When TiNbMoZn (P4mm) is calculated with DFT (PBEsol), the ρ_0λ averaged over transport directions is 10.24 10⁻¹⁶ Ω m², the basal-plane ρλ is 9.902 10⁻¹⁶ Ω m², the (ρλ)_c is 11.01 10⁻¹⁶ Ω m², the Poisson's ratio (Hill) is 0.351, the polycrystalline longitudinal sound velocity is 5.457 km s⁻¹ and the transverse wave speed c_T in a polycrystalline solid is 2.617 km s⁻¹.
When TiRuIrSn (I-4m2) is calculated with DFT (PBEsol), the ρ_0λ averaged over transport directions is 15.47 10⁻¹⁶ Ω m², the basal-plane ρλ is 79.52 10⁻¹⁶ Ω m², the (ρλ)_c is 5.926 10⁻¹⁶ Ω m², the Poisson's ratio (Hill) is 0.314, the polycrystalline longitudinal sound velocity is 5.397 km s⁻¹ and the transverse wave speed c_T in a polycrystalline solid is 2.811 km s⁻¹.
When NbVMo2 (P4/mmm) is calculated with DFT (PBEsol), the ρ_0λ averaged over transport directions is 6.148 10⁻¹⁶ Ω m², the basal-plane ρλ is 6.232 10⁻¹⁶ Ω m², the (ρλ)_c is 5.987 10⁻¹⁶ Ω m², the Poisson's ratio (Hill) is 0.340, the polycrystalline longitudinal sound velocity is 6.150 km s⁻¹ and the transverse wave speed c_T in a polycrystalline solid is 3.030 km s⁻¹.
We ran DFT (PBEsol) on ZrPtPdZn (F-43m) and found that its ρ_0λ averaged over transport directions is 10.65 10⁻¹⁶ Ω m².
We ran DFT (PBEsol) on TiAu2Zn (P4/mmm) (keeping the ScAu2Zn lattice) and found that its ρ_0λ averaged over transport directions is 10.45 10⁻¹⁶ Ω m², its basal-plane ρλ is 10.11 10⁻¹⁶ Ω m² and its (ρλ)_c is 11.22 10⁻¹⁶ Ω m².
When BaRhInSn (R3m) is calculated with DFT (PBEsol), the ρ_0λ averaged over transport directions is 16.94 10⁻¹⁶ Ω m², the basal-plane ρλ is 15.07 10⁻¹⁶ Ω m², the (ρλ)_c is 22.52 10⁻¹⁶ Ω m², the Poisson's ratio (Hill) is 0.321, the polycrystalline longitudinal sound velocity is 3.505 km s⁻¹ and the transverse wave speed c_T in a polycrystalline solid is 1.799 km s⁻¹.
We ran DFT (PBEsol) on PdAu2Zn (I-4m2) and found that its ρ_0λ averaged over transport directions is 10.94 10⁻¹⁶ Ω m², its basal-plane ρλ is 14.56 10⁻¹⁶ Ω m², its (ρλ)_c is 7.305 10⁻¹⁶ Ω m² and its Poisson's ratio (Hill) is 0.421.
We ran DFT (PBEsol) on YTiRu2 (P4/mmm) and found that its ρ_0λ averaged over transport directions is 11.10 10⁻¹⁶ Ω m², its basal-plane ρλ is 10.64 10⁻¹⁶ Ω m², its (ρλ)_c is 12.14 10⁻¹⁶ Ω m², its Poisson's ratio (Hill) is 0.324, its polycrystalline longitudinal sound velocity is 5.456 km s⁻¹ and its transverse wave speed c_T in a polycrystalline solid is 2.783 km s⁻¹.
When B2 YIr (Pm-3m) is calculated with r2SCAN+rVV10, the ρ_0λ averaged over transport directions is 22.16 10⁻¹⁶ Ω m².
We ran DFT (PBEsol) on ZnZr2Ti (P4/mmm) (remark: doubtful: it relaxed to a cell whose proportions differ from the given one's by over 8%) and found that its ρ_0λ averaged over transport directions is 10.76 10⁻¹⁶ Ω m², its basal-plane ρλ is 8.911 10⁻¹⁶ Ω m², its (ρλ)_c is 18.38 10⁻¹⁶ Ω m², its Poisson's ratio (Hill) is 0.347, its polycrystalline longitudinal sound velocity is 4.901 km s⁻¹ and its transverse wave speed c_T in a polycrystalline solid is 2.372 km s⁻¹.
We ran DFT (PBEsol) on PdNiIn2 (P4/mmm) and found that its ρ_0λ averaged over transport directions is 8.867 10⁻¹⁶ Ω m², its basal-plane ρλ is 8.538 10⁻¹⁶ Ω m², its (ρλ)_c is 9.606 10⁻¹⁶ Ω m², its Poisson's ratio (Hill) is 0.369, its polycrystalline longitudinal sound velocity is 4.328 km s⁻¹ and its transverse wave speed c_T in a polycrystalline solid is 1.970 km s⁻¹.
When Hf3Ni (P4/mmm) is calculated with DFT (PBEsol), the ρ_0λ averaged over transport directions is 11.29 10⁻¹⁶ Ω m², the basal-plane ρλ is 11.58 10⁻¹⁶ Ω m², the (ρλ)_c is 10.75 10⁻¹⁶ Ω m², the Poisson's ratio (Hill) is 0.307, the polycrystalline longitudinal sound velocity is 3.941 km s⁻¹ and the transverse wave speed c_T in a polycrystalline solid is 2.079 km s⁻¹.
We ran DFT (PBEsol) on SrNiCuGa (R3m) and found that its ρ_0λ averaged over transport directions is 11.29 10⁻¹⁶ Ω m², its basal-plane ρλ is 8.570 10⁻¹⁶ Ω m², its (ρλ)_c is 30.89 10⁻¹⁶ Ω m², its Poisson's ratio (Hill) is 0.302, its polycrystalline longitudinal sound velocity is 4.245 km s⁻¹ and its transverse wave speed c_T in a polycrystalline solid is 2.262 km s⁻¹.
We ran DFT (PBEsol) on NbRhNi2 (P4/mmm) and found that its ρ_0λ averaged over transport directions is 33.30 10⁻¹⁶ Ω m², its basal-plane ρλ is 31.70 10⁻¹⁶ Ω m², its (ρλ)_c is 37.05 10⁻¹⁶ Ω m², its Poisson's ratio (Hill) is 0.290, its polycrystalline longitudinal sound velocity is 6.337 km s⁻¹ and its transverse wave speed c_T in a polycrystalline solid is 3.447 km s⁻¹.
When ZrGa2Al (I-4m2) is calculated with DFT (PBEsol), the ρ_0λ averaged over transport directions is 15.61 10⁻¹⁶ Ω m², the basal-plane ρλ is 14.94 10⁻¹⁶ Ω m², the (ρλ)_c is 17.17 10⁻¹⁶ Ω m², the Poisson's ratio (Hill) is 0.201, the polycrystalline longitudinal sound velocity is 5.934 km s⁻¹ and the transverse wave speed c_T in a polycrystalline solid is 3.629 km s⁻¹.
We ran DFT (PBEsol) on SrMgZn2 (R-3m) and found that its ρ_0λ averaged over transport directions is 12.81 10⁻¹⁶ Ω m², its basal-plane ρλ is 10.79 10⁻¹⁶ Ω m², its (ρλ)_c is 20.48 10⁻¹⁶ Ω m², its Poisson's ratio (Hill) is 0.295, its polycrystalline longitudinal sound velocity is 3.796 km s⁻¹ and its transverse wave speed c_T in a polycrystalline solid is 2.046 km s⁻¹.
When AuNiTe2 (R-3m) is calculated with DFT (PBEsol), the ρ_0λ averaged over transport directions is 8.731 10⁻¹⁶ Ω m², the basal-plane ρλ is 8.014 10⁻¹⁶ Ω m², the (ρλ)_c is 10.63 10⁻¹⁶ Ω m², the Poisson's ratio (Hill) is 0.405, the polycrystalline longitudinal sound velocity is 3.481 km s⁻¹ and the transverse wave speed c_T in a polycrystalline solid is 1.390 km s⁻¹.
When VNiGa (I4mm) is calculated with DFT (PBEsol), the ρ_0λ averaged over transport directions is 11.71 10⁻¹⁶ Ω m², the basal-plane ρλ is 10.81 10⁻¹⁶ Ω m², the (ρλ)_c is 14.05 10⁻¹⁶ Ω m², the Poisson's ratio (Hill) is 0.312, the polycrystalline longitudinal sound velocity is 6.039 km s⁻¹ and the transverse wave speed c_T in a polycrystalline solid is 3.158 km s⁻¹.
When ordered AlZr0.5Ti0.5 (P4mm) is calculated with DFT (PBEsol), the ρ_0λ averaged over transport directions is 11.75 10⁻¹⁶ Ω m², the basal-plane ρλ is 9.667 10⁻¹⁶ Ω m², the (ρλ)_c is 20.68 10⁻¹⁶ Ω m², the Poisson's ratio (Hill) is 0.343, the polycrystalline longitudinal sound velocity is 5.825 km s⁻¹ and the transverse wave speed c_T in a polycrystalline solid is 2.846 km s⁻¹.
We ran DFT (PBEsol) on Sc2SbSe (P4/mmm) and found that its ρ_0λ averaged over transport directions is 16.55 10⁻¹⁶ Ω m², its basal-plane ρλ is 16.86 10⁻¹⁶ Ω m², its (ρλ)_c is 15.97 10⁻¹⁶ Ω m², its Poisson's ratio (Hill) is 0.258, its polycrystalline longitudinal sound velocity is 5.068 km s⁻¹ and its transverse wave speed c_T in a polycrystalline solid is 2.893 km s⁻¹.
When MgYCu2 (P4/mmm) is calculated with DFT (PBEsol), the ρ_0λ averaged over transport directions is 10.81 10⁻¹⁶ Ω m², the basal-plane ρλ is 11.36 10⁻¹⁶ Ω m², the (ρλ)_c is 9.863 10⁻¹⁶ Ω m², the Poisson's ratio (Hill) is 0.309, the polycrystalline longitudinal sound velocity is 4.506 km s⁻¹ and the transverse wave speed c_T in a polycrystalline solid is 2.367 km s⁻¹.
When Rh2Cu3 (R-3m) (keeping the Au2Cu3 lattice) is calculated with DFT (PBEsol), the ρ_0λ averaged over transport directions is 10.10 10⁻¹⁶ Ω m², the basal-plane ρλ is 11.29 10⁻¹⁶ Ω m² and the (ρλ)_c is 8.349 10⁻¹⁶ Ω m².
We ran DFT (PBEsol) on ScCuGa2 (R-3m) and found that its ρ_0λ averaged over transport directions is 12.47 10⁻¹⁶ Ω m², its basal-plane ρλ is 11.88 10⁻¹⁶ Ω m², its (ρλ)_c is 13.85 10⁻¹⁶ Ω m², its Poisson's ratio (Hill) is 0.275, its polycrystalline longitudinal sound velocity is 5.027 km s⁻¹ and its transverse wave speed c_T in a polycrystalline solid is 2.802 km s⁻¹.
When PdNiSn2 (P4/mmm) is calculated with DFT (PBEsol), the ρ_0λ averaged over transport directions is 9.319 10⁻¹⁶ Ω m², the basal-plane ρλ is 9.649 10⁻¹⁶ Ω m², the (ρλ)_c is 8.722 10⁻¹⁶ Ω m², the Poisson's ratio (Hill) is 0.461, the polycrystalline longitudinal sound velocity is 3.704 km s⁻¹ and the transverse wave speed c_T in a polycrystalline solid is 0.994 km s⁻¹.
When Sr2PtZn (R3m) is calculated with DFT (PBEsol), the ρ_0λ averaged over transport directions is 21.49 10⁻¹⁶ Ω m², the basal-plane ρλ is 21.77 10⁻¹⁶ Ω m², the (ρλ)_c is 20.96 10⁻¹⁶ Ω m², the Poisson's ratio (Hill) is 0.328, the polycrystalline longitudinal sound velocity is 2.693 km s⁻¹ and the transverse wave speed c_T in a polycrystalline solid is 1.364 km s⁻¹.
We ran DFT (PBEsol) on VCuAl (I4mm) and found that its ρ_0λ averaged over transport directions is 13.80 10⁻¹⁶ Ω m², its basal-plane ρλ is 11.87 10⁻¹⁶ Ω m², its (ρλ)_c is 20.50 10⁻¹⁶ Ω m², its Poisson's ratio (Hill) is 0.297, its polycrystalline longitudinal sound velocity is 6.521 km s⁻¹ and its transverse wave speed c_T in a polycrystalline solid is 3.502 km s⁻¹.
When BaSrGa2 (P4/mmm) is calculated with DFT (PBEsol), the ρ_0λ averaged over transport directions is 16.57 10⁻¹⁶ Ω m², the basal-plane ρλ is 13.44 10⁻¹⁶ Ω m², the (ρλ)_c is 31.03 10⁻¹⁶ Ω m², the Poisson's ratio (Hill) is 0.235, the polycrystalline longitudinal sound velocity is 3.377 km s⁻¹ and the transverse wave speed c_T in a polycrystalline solid is 1.988 km s⁻¹.
When RuAgZn2 (P4/mmm) is calculated with DFT (PBEsol), the ρ_0λ averaged over transport directions is 13.33 10⁻¹⁶ Ω m², the basal-plane ρλ is 11.32 10⁻¹⁶ Ω m², the (ρλ)_c is 20.72 10⁻¹⁶ Ω m², the Poisson's ratio (Hill) is 0.317, the polycrystalline longitudinal sound velocity is 5.059 km s⁻¹ and the transverse wave speed c_T in a polycrystalline solid is 2.618 km s⁻¹.
We ran DFT (PBEsol) on LaZnGa2 (P4/mmm) and found that its ρ_0λ averaged over transport directions is 15.07 10⁻¹⁶ Ω m², its basal-plane ρλ is 14.85 10⁻¹⁶ Ω m², its (ρλ)_c is 15.51 10⁻¹⁶ Ω m², its Poisson's ratio (Hill) is 0.248, its polycrystalline longitudinal sound velocity is 4.180 km s⁻¹ and its transverse wave speed c_T in a polycrystalline solid is 2.420 km s⁻¹.
We ran r2SCAN meta-GGA on ordered Ti1.5Hf0.5Cu (P4/mmm) (keeping the Sc3HfCu2 lattice) and found that its ρ_0λ averaged over transport directions is 15.63 10⁻¹⁶ Ω m², its basal-plane ρλ is 13.13 10⁻¹⁶ Ω m² and its (ρλ)_c is 25.25 10⁻¹⁶ Ω m².
We ran DFT (PBEsol) on In2PtAg (P4/mmm) and found that its ρ_0λ averaged over transport directions is 12.00 10⁻¹⁶ Ω m², its basal-plane ρλ is 12.60 10⁻¹⁶ Ω m², its (ρλ)_c is 10.96 10⁻¹⁶ Ω m² and its Poisson's ratio (Hill) is 0.433.
We ran DFT (PBEsol) on TaRhRu2 (I-4m2) and found that its ρ_0λ averaged over transport directions is 6.900 10⁻¹⁶ Ω m², its basal-plane ρλ is 6.581 10⁻¹⁶ Ω m², its (ρλ)_c is 7.639 10⁻¹⁶ Ω m², its Poisson's ratio (Hill) is 0.287, its polycrystalline longitudinal sound velocity is 5.936 km s⁻¹ and its transverse wave speed c_T in a polycrystalline solid is 3.242 km s⁻¹.